the La6Sr21O26(001) surface (I4/mmm, #139) was studied in r²SCAN, where its work function equals 2.97 eV. Within r²SCAN+rVV10, the Mn5Cd4SbTe8(100) surface (I-4m2, #119) is found to have a work function of 5.42 eV. The (110) surface of OsGeSi (Cmce) was studied in r²SCAN, where its work function equals 4.88 eV. Within r²SCAN, the Nb4SiC3 MAX phase(10-12) surface is found to have a work function of 3.60 eV. the IrNb6Li(210) surface (Pm-3, #200) was studied in r²SCAN, where its work function equals 3.99 eV. Within r²SCAN, the (010) surface of PdPtSe2 (Pmmm) is found to have a work function of 5.52 eV. the Ni2TaB2(114) surface (I4/mmm, #139) was studied in r²SCAN, where its work function equals 4.54 eV. The (0001) surface of Ra2Ni2Cu (P-3m1) (no spin) was studied in r²SCAN, where its work function equals 2.55 eV.